crystal  symmetry  case  method  remark  result
amorphous HfO₂ surface with an OH density of 6.7 nm⁻²  -  reaction [C5H7O2]* + HfCp2Me2 → Me* + [C5H7O2]Hf(C5H5)2Me* (HfCp2Me2 = bis(cyclopentadienyl)dimethylhafnium) at a full inhibitor layer of acetylacetone (enol) (bound by Hacac + OH* → C5H7O2* + H2O; 3.3 per nm²), 1.19 nm² supercell, gas pressure 10 Pa  transition-state theory on rev-vdW-DF2//r2SCAN+rVV10  not checked against measurements; a higher saddle may lie on the way; a product has no bond to the surface, and might desorb; an unconfirmed saddle; one patch of a glass that a learned potential made; with estimated vibrations  log10(k_−1/s⁻¹) for the reverse step at 250 °C 0.0
monoclinic Ga₂O₃  -  point defect C_O, O site with Ga coordination number 4 and average bond distance 2.01 Å, supercell moment 1 μB for charge -1, 0 μB for charge -2, metastable atomic arrangement for charge -1  r²SCAN  -  generalized coordinate change ΔQ, charge states -1/-2 2.15 amu^½ Å; ΔR_max between charge states -1 and -2 0.12 Å
cubic Cu  Fm3̄m  cleavage along a (111) plane decorated with O interstitials, oxygen sheet concentration 4.52/nm², equivalent to 1 in every 4 primitive planar cells, neutral supercell, split at an interlayer distance of 2.06 Å  RPBE on rescaled r2SCAN geometries  not checked against measurements  E_seg per O atom (bulk → relaxed cleavage surface, negative values weaken cohesion) -1.82 eV; relaxed (W_sep − W_sep,pure)/W_sep,pure -56.2 %; relaxed cleavage energy (sum over both faces) 0.974 J/m2
alpha-Al2O3  R-3c  Ca on Al's site, net spin 3 μB at charge +2 and 2 μB at charge +1  DD-r2SCAN  the spin is unsure  (+2/+1) double donor level above the valence band 1.27 eV; (+2/+1) double donor level below the conduction band 8.88 eV
low-density amorphous InGaZnO₄ (5.24 g/cm³)  -  O atom (bonded to 1 In, 1 Ga and 2 Zn; 2.69 Å from the defect) at an O vacancy holding one H (charge -1; as H on metal; the missing O was bonded to 2 In and 1 Ga; nearest metals In at 1.6 Å, In at 2.0 Å, In at 2.9 Å, In at 3.5 Å and Ga at 3.5 Å)  r²SCAN  not checked against measurements; a learned potential made the glass; metals trap two of the electrons, and in HSE06 such forms are almost never as stable as charge +1; without the cell's charged background, about 0.2 eV higher per unit of positive charge; with the core hole its sign may differ  ΔEB(O 1s, initial state) with respect to the pristine-film O average 0.19 eV; O 1s binding energy shift in the initial-state approximation, relative to the same atom without the defect 0.19 eV
monoclinic ZrO2  P21/c  Se on O's site, in its lowest form at each charge  HSE06  not checked against measurements  relaxation volume for q = +2, EF at the VBM 12.1 Å³; trace of the relaxation volume tensor for q = +2, EF at the CBM 10.9 Å³; gradient of formation energy against tensile biaxial strain, (001) plane, charge +2, p-type limit (EF at VBM) -168 meV/%; first derivative of the defect formation energy with respect to tensile strain, [100] uniaxial stress, q = +2, Fermi level pinned at the top of the valence band -83 meV/%
amorphous indium zinc oxide with an atomic In:Zn ratio of 1:3  -  Zn atom (bonded to 4 O; 3.78 Å from the defect) at an O vacancy holding one H (charge +1; as H on metal; the missing O was bonded to 1 In and 3 Zn; nearest metals Zn at 2.0 Å, Zn at 2.0 Å, In at 2.4 Å, Zn at 2.4 Å and Zn at 3.2 Å)  r²SCAN  not checked against measurements; a learned potential made the glass; without the cell's charged background, about 0.2 eV higher per unit of positive charge; with the core hole its sign may differ  ΔEB(Zn 1s, initial state) with respect to the pristine-film Zn average -0.12 eV; Zn 1s binding energy shift in the initial-state approximation, relative to the same atom without the defect 0.03 eV
amorphous 1:3:2 indium-gallium-zinc oxide  -  O atom (bonded to 2 Ga and 1 Zn; 3.41 Å from the defect) at an O vacancy holding one H (charge -1; as H on metal; the missing O was bonded to 2 Ga and 1 Zn; nearest metals Zn at 1.2 Å, Ga at 1.8 Å, Ga at 2.2 Å, Zn at 3.1 Å and Zn at 3.6 Å)  r²SCAN  not checked against measurements; a learned potential made the glass; metals trap two of the electrons, and in HSE06 such forms are almost never as stable as charge +1; includes a lasting rearrangement of the glass; without the cell's charged background, about 0.2 eV higher per unit of positive charge; with the core hole its sign may differ  ΔEB(O 1s, initial state) with respect to the pristine-film O average -0.34 eV; O 1s binding energy shift in the initial-state approximation, relative to the same atom without the defect 0.17 eV
hexagonal La2O3  P-3m1  Al on La's site next to interstitial H, in its lowest form at each charge  HSE06  not checked against measurements  change in charged-state formation energy at EF = VBM, q = -1, hydrostatic ΔV/V = -1.5% -17 meV; change in charged-state formation energy at EF = VBM, q = -1, hydrostatic ΔV/V = +1.5% -12 meV; change in defect formation energy at -2% biaxial strain in the (001) plane for charge state -1, with the Fermi level at the VBM -391 meV; change in defect formation energy at +2% biaxial strain in the (001) plane for charge state -1, with the Fermi level at the VBM 143 meV; formation energy at -1% strain under [100] uniaxial stress relative to the unstrained crystal, charge state -1, energetically most favourable orientation, Fermi level at the valence band maximum -75 meV; formation energy at +1% strain under [100] uniaxial stress relative to the unstrained crystal, charge state -1, energetically most favourable orientation, Fermi level at the valence band maximum -22 meV
TaSi2  P6222  Ag on Si's site  r²SCAN  not checked against measurements  Ag impurity formation energy, referenced to bulk Ag and bulk Si 2.02 eV
yttrium- and phosphorus-doped TiO₂ anatase (1 Y and 1 P in place of titanium in 8 formula units)  -  most stable configuration found, fully relaxed cell, Cm symmetry, parent anatase axes a ≤ b  r2SCAN+rVV10  not checked against measurements; the anatase cell is partly reconstructed; includes local shifts around the defects  mean polar displacement Δ_Ti along a 0.000 Å; average Ti polar off-centering along b 0.243 Å; average polar shift of Ti in the c direction 0.104 Å; ionic polarization P_ion (nominal charges) 6.3 μC/cm²
α-cristobalite SiO2(101) with 4.9 single silanols per nm²  -  etch step (*O)3SiF + HCOOH(g) → (*O)2SiF(OCHO) + *OH (HCOOH breaking the Si-O back bond), 1.63 nm² cell  rev-vdW-DF2//r2SCAN+rVV10  r2SCAN+rVV10 missed its lab check on barriers  activation energy Ea with respect to the adsorbed reactant state 1.44 eV; barrier height relative to the separated reactants 0.80 eV; Ea (reverse) 0.10 eV
amorphous indium gallium oxide with an atomic In:Ga ratio of 3:1  -  O atom (bonded to 1 In and 3 Ga; 3.10 Å from the defect) at interstitial H (charge +1; as a hydroxyl; nearest metals In at 2.8 Å, Ga at 2.9 Å, In at 2.9 Å, In at 3.1 Å and In at 3.1 Å)  r²SCAN  such values missed their lab check; a learned potential made the glass; includes a lasting rearrangement of the glass  NQCC C_Q for ¹⁷O 4.31 MHz; quadrupolar asymmetry parameter ηQ 0.54
amorphous In-Ga-Zn oxide (In:Ga:Zn = 1:2:1)  -  O atom (bonded to 1 In, 1 Ga and 1 Zn; 3.84 Å from the defect) at interstitial H (charge -1; as a hydroxyl; nearest metals Ga at 2.5 Å, Ga at 2.6 Å, Ga at 2.9 Å, Ga at 3.0 Å and Zn at 3.2 Å)  r²SCAN  not checked against measurements; a learned potential made the glass; metals trap two of the electrons, and in HSE06 such forms are almost never as stable as charge +1; without the cell's charged background, about 0.2 eV higher per unit of positive charge; with the core hole its sign may differ  ΔEB(O 1s, initial state) with respect to the pristine-film O average -0.23 eV; O 1s binding energy shift in the initial-state approximation, relative to the same atom without the defect -0.01 eV
planar-constrained hexagonal h-AlN with 8.33% of the cations replaced by In  -  unstressed, disorder represented by a single Al₄₄In₄N₄₈ quasirandom cell  PBEsol  the same calculation in HSE06 missed its lab check  calculated bandgap energy (counting any defect levels) 2.69 eV
pristine W(110)  -  reaction HfCl4 → HfCl3* + Cl* at a full inhibitor layer of thiophene (bound by thiophene → C4H4S*; 2.7 per nm²), in-plane cell area 1.48 nm²  rev-vdW-DF2//r2SCAN+rVV10  not checked against measurements  ΔEr for forming the adsorbed products from the non-interacting reactants -0.48 eV